First-principles data

r2SCAN+rVV10 gives the reaction Si-H* + SiH(NMe2)3 → Si-NMe2* + SiH2(NMe2)2 (ligand's swap with surface hydrogen) on Si(100)-(2×1), with one H on each dimer atom (1.18 nm² cell) (remark: not checked against measurements) an adsorption energy before reaction (negative if bound) of -0.57 eV, a reaction energy (from the separated reactants to the separated products) of 0.14 eV, a reaction energy (from the separated reactants to the adsorbed products, before desorption) of -0.21 eV and a desorption energy of the gaseous product of 0.36 eV.
RPBE//r2SCAN+rVV10 gives the reaction O-WF5* + H2Se → O-WF4(SeH)* + HF (co-reactant's ligand exchange; following O-H* + WF6 → O-WF5* + HF; the grafted W is bonded to one O of the surface) on SiO2(101) (α-cristobalite, 4.9 single silanols/nm²) (1.63 nm² surface cell) (remark: not checked against measurements) an adsorption energy before reaction (negative if bound) of 0.04 eV, a reaction energy (from the separated reactants to the separated products) of 0.78 eV, a reaction energy (from the separated reactants to the separated products, at the best site found) of 0.57 eV, a reaction energy (from the separated reactants to the adsorbed products, before desorption) of 0.68 eV and a desorption energy of the gaseous product of 0.10 eV.
HSE06-D3(BJ)//r2SCAN+rVV10 with a ωB97M-V cluster correction predicts that the etch step (*Ge)2(*GeH)GeH + H2O(g) → (*Ge)2GeH(OH) + *GeH2 (H2O breaking the Ge-Ge dimer bond) on H-terminated Ge(100)-(2×1) (one H per dimer atom) (1.28 nm² supercell) (remark: not checked against measurements) has an adsorption energy before reaction (negative if bound) of -0.23 eV.
HSE06-D3(BJ)//r2SCAN+rVV10 gives the reaction AsH3(g) → AsH2* + H* (dissociative adsorption; AsH2 goes to the Ga atom and H to the As atom) at two bonded surface atoms (bare Ga and bare As) on clean GaAs(110), strained by +3.0% in its plane (1.44 nm² cell) (remark: not checked against measurements) an adsorption energy before reaction (negative if bound) of -0.84 eV and a reaction energy (from the separated reactants to the product) of -0.99 eV.
rev-vdW-DF2//r2SCAN+rVV10 predicts that the ligand transfer F* + BBr3 → Br* + BFBr2, which hands Br to a top Li atom (originally bonded to 5 F) on LiF(100) (surface unit cell of 1.18 nm²) (remark: not checked against measurements) has an adsorption energy before reaction (negative if bound) of -0.66 eV, a reaction energy (from the separated reactants to the separated products) of -0.23 eV, a reaction energy (from the separated reactants to the adsorbed products, before desorption) of -0.53 eV and a desorption energy of the gaseous product of 0.30 eV.
HSE06-D3(BJ)//r2SCAN+rVV10 gives the reaction N-SiI3* + NH3 → N-SiI2(NH2)* + HI (co-reactant's ligand exchange; following N-H* + SiI4 → N-SiI3* + HI; the grafted Si is bonded to one NH of the surface) on β-Si3N4(0001) with 6.0 NH2 and 6.0 NH per nm² (1.50 nm² cell) (remark: not checked against measurements) an adsorption energy before reaction (negative if bound) of -0.46 eV, a reaction energy (from the separated reactants to the separated products) of 0.28 eV, a reaction energy (from the separated reactants to the separated products, at the best site found) of 0.20 eV, a reaction energy (from the separated reactants to the adsorbed products, before desorption) of -0.14 eV and a desorption energy of the gaseous product of 0.42 eV.
RPBE//r2SCAN+rVV10 predicts that the reaction O-H* + Ga2Cl6 → O-Ga2Cl5* + HCl (first ligand exchange) on hydroxylated α-Al2O3(0001), with 15.3 bridging OH per nm² (1.37 nm² cell) (remark: not checked against measurements; a bond of the adsorbed molecule has already changed) has an adsorption energy before reaction (negative if bound) of -0.47 eV.
rev-vdW-DF2//r2SCAN+rVV10 predicts that the reaction C2H4(g) → C2H4* (addition to dangling bonds; one C atom bonds to each site) at two top atoms that face each other across a trough (bare Ge and bare Ge) on otherwise H-saturated Si(110) (surface cell area 1.25 nm²) (remark: not checked against measurements) has an adsorption energy before reaction (negative if bound) of -0.51 eV and a reaction energy (from the separated reactants to the product) of -2.12 eV.
rev-vdW-DF2//r2SCAN+rVV10 gives the reaction H2 → H* + H* (dissociative adsorption) on adsorbate-free Pd(111) (surface cell area 1.05 nm²) (remark: not checked against measurements; its electronic state is in doubt) an adsorption energy before reaction (negative if bound) of -0.24 eV, a reaction energy (from the separated reactants to the product) of -1.06 eV and a reaction energy (from the separated reactants to the product, at the best site found) of -1.12 eV.
ωB97M-V//r2SCAN+rVV10 gives the etch step *HfCl + HCl(g) → *HfCl-Cl + H (on 1 O), where Cl is shared with Hf (HCl splitting its H-Cl bond; once the site has reacted with 1 HCl) on HfO2(001) (monoclinic phase, bare surface) (surface unit cell of 1.06 nm²) (remark: not checked against measurements; the surface is metastable, as it has a lower form) an adsorption energy before reaction (negative if bound) of -0.30 eV and a reaction energy (from the separated reactants to the product) of -1.16 eV.
HSE06-D3(BJ)//r2SCAN+rVV10 gives the ligand transfer F* + SiHCl(CH3)2 → Cl* + SiHF(CH3)2, which hands Cl to a top Ga atom (originally bonded to 6 F) on hexacoordinate site on the (01-12) face of GaF3 (surface unit cell of 2.01 nm²) (remark: not checked against measurements) an adsorption energy before reaction (negative if bound) of -1.10 eV, a reaction energy (from the separated reactants to the separated products) of -0.61 eV, a reaction energy (from the separated reactants to the adsorbed products, before desorption) of -1.82 eV and a desorption energy of the gaseous product of 1.21 eV.
RPBE//r2SCAN+rVV10 gives the reaction O-H* + Si2Cl6 → O-Si(SiCl3)Cl2* + HCl (first ligand exchange; SiCl3 = trichlorosilyl) on hydroxylated ZrO2(-111) of the monoclinic phase, with 2.3 terminal and 2.3 bridging OH groups and 2.3 H2O per nm² (1.33 nm² surface cell) (remark: not checked against measurements) an adsorption energy before reaction (negative if bound) of 0.36 eV and a reaction energy (from the separated reactants to the separated products, at the best site found) of 0.59 eV.